Simulation summary

PET-OMAD-S (machine-learned potential) run on CaCuGa2Sn [C2] finished: mean atomic volume = 20.1 Å3/atom
HSE06+D3 run on Sb2AsSe2 [C2/m, No. 12], two-dimensional (2D) nanosheet, 1 layer finished: calculated band gap = 1.20 eV
DFT (PBEsol) run on LaZn2As2 [P-3m1, No. 164] finished: C33 = 116.2 GPa, C44 = 35.35 GPa, Poisson's ratio (Voigt–Reuss–Hill average) = 0.322, aggregate compressional wave velocity VP = 4.244 km s⁻¹, S-wave velocity of the polycrystalline material = 2.175 km s⁻¹, Debye temperature ΘD from the average sound velocity = 261.4 K
hybrid DFT (HSE06) run on IrPt2, (10-10)-oriented slab, about 12 Å thick ({211} on the underlying cubic axes), with Pd for the outermost Pt finished: mean density of states in a window of roughly ±0.2 eV centred on EF = 0.950 states/eV per atom
r2SCAN+rVV10 run on elpasolite Rb2NaNiF6 (110) surface, 11.8 Å film finished: net magnetization = 0.17 μB/atom
DFT (r2SCAN) run on CaNiAgGe [P4/nmm, No. 129], Ga substituting for Ge (Ga_{Ge}), 1 in 8 finished: substitutional energy = 0.32 eV
BEEF-vdW run on TaMn2S6, As substituting for S (As_{S}) (next to 2 Mn and 1 Ta) in a sheet, 1 in 18 (remark: doubtful: the result may have an error that comes from the set-up or the analysis) finished: E_vac − EF = 5.68 eV
DFT (r2SCAN) run on TiV3O8 [P1, No. 1], Ta substituting for vanadium (Ta_{V}) (site 1 of 3), 1 in 9 finished: length of lattice vector a = 3.723 Å, lattice parameter b = 6.331 Å, unit-cell edge length c = 6.488 Å, doped-site bond distance d_avg, averaged over the 6 nearest neighbours = 1.984 Å, relative change in volume per atom = 2.146 %
r2SCAN+rVV10+SOC run on Sc6As5Se (010) surface [C2/m, No. 12], 17.2 Å film finished: E_vac − EF = 4.00 eV
DFT (PBEsol) run on YAgSnTe3 [P2_1/m, No. 11] finished: CBM effective mass = 0.24 m_e
DFT (r2SCAN) run on BaMgAu2Ga [I-4m2, No. 119], neutral antisite Mg on the Au sublattice (Mg_{Au}), 25-atom cell finished: mean density of states in a window of roughly ±0.4 eV centred on EF = 0.525 states/eV per atom
r2SCAN+SOC run on Hf4AuZnC2 [P-6m2, No. 187], neutral Hf vacancy (V_{Hf}) (site 1 of 2), 32-atom cell finished: mean density of states in a window of roughly ±0.4 eV centred on EF = 0.547 states/eV per atom
DFT (PBEsol) run on RhPt [I41/amd], (110) surface, 5.4 Å film finished: surface energy σ = 2.66 J/m2
DFT (r2SCAN) run on MgHfRhGa [F-43m], neutral Ga vacancy, 32-atom cell, from the pure elements finished: E_f = 1.16 eV
hybrid DFT (HSE06) run on SrCaSi (110) surface [F-43m, No. 216], 12.9 Å film finished: calculated band gap = 0.66 eV
DFT (r2SCAN) run on Hf2FeSi2 [C2/m], Al substituting for Si (next to 1 Fe, 7 Hf and 1 Si), 1 in 12 finished: length of lattice vector a = 9.741 Å, lattice parameter b = 3.888 Å, unit-cell edge length c = 9.370 Å, doped-site bond distance d_avg, averaged over the 9 nearest neighbours = 2.726 Å, relative change in volume per atom = 0.866 %
DFT (r2SCAN) run on TaRu3, (0001)-oriented slab, about 9 Å thick finished: calculated band gap = 0.00 eV
r2SCAN+D3(BJ) run on Hf2TaSe3Te3 [Cm, No. 8] finished: length of lattice vector a = 14.74 Å, lattice parameter b = 3.762 Å, unit-cell edge length c = 9.302 Å, D_calc = 7.894 g cm⁻³, avg. NN distance rNN = 2.694 Å, angle β between the conventional lattice vectors a and c = 109.2 °
hybrid DFT (HSE06) run on Hf6MoAl (100) surface [I4/mmm, No. 139], 11.3 Å film finished: calculated band gap = 0.00 eV
DFT (LDA) run on FeTeSe [P2/m] finished: mean density of states in a window of roughly ±0.4 eV centred on EF = 0.491 states/eV per atom
DFT (r2SCAN) run on La3Ti2N6, (101)-oriented slab, about 8 Å thick (on the ordered crystal's own axes) finished: mean density of states in a window of roughly ±0.2 eV centred on EF = 0.278 states/eV per atom
DFT (LDA) run on Zr2GaN (11-20) surface [R3m, No. 160], 4.8 Å film finished: E_vac − EF = 3.55 eV
DFT (r2SCAN) run on SrRhO6I (11-20) surface [P312, No. 149], 5.2 Å film finished: surface energy σ = 0.88 J/m2
hybrid DFT (HSE06) run on KCl2 (001) surface [C2/m, No. 12], 8.8 Å film finished: calculated band gap = 4.15 eV
DFT (r2SCAN) run on Hf6Ir5Rh [P-1, No. 2], neutral Hf self-interstitial (Hf_{i}), 24-atom cell finished: largest atomic shift in the host crystal = 1.108 Å
rev-vdW-DF2 run on BaAuSn3 [I4mm, No. 107], Pd substituting for Au (Pd_{Au}), 1 in 5 (remark: doubtful: it includes the strain energy of another functional's geometry) finished: substitutional energy = -0.48 eV
DFT (r2SCAN) run on MoCuAl10 [P-1, No. 2], neutral interstitial B (B_{i}), 36-atom cell finished: mean density of states in a window of roughly ±0.4 eV centred on EF = 0.421 states/eV per atom
DFT (r2SCAN) run on RuNi (11-20) surface [P3m1, No. 156], 5.3 Å film finished: E_vac − EF = 4.43 eV
DFT (r2SCAN) run on Pb2Sn2SeTe3 [C2/m] finished: E_f = -0.41 eV atom⁻¹
SevenNet-l3i5 (machine-learned potential) run on Hf5CoZn4 (110) surface [P4/mmm, No. 123], 4.6 Å film finished: surface energy σ = 1.28 J/m2
DFT (PBEsol) run on Ca3Sn [P63/mmc], (10-11) surface, 8.2 Å film finished: surface energy σ = 0.88 J/m2
rVV10 run on orthorhombic CuGeO3 [Pmma], Cd substituting for Ge, 1 in 6 (remark: not the ground state) finished: net magnetic moment of the simulation cell (spin only) = 4 μ_B, largest local spin magnetic moment μ_spin = 0.586 μ_B